* rhombohedral BaAl2TiO6 in R-3, No. 148: HSE06+BSE binding energy of the lowest Q = 0 exciton 1.474 eV, first bright exciton energy EX 3.818 eV, RI at 589 nm (incl. excitons) 1.963